First-principles data

Sc2HfSe4 (space group Cmmm, No. 65), species: Se by r²SCAN -> reaction energy for release of solid selenium 2.05 eV per Se atom, first-step mass loss due to Se release 4.7 %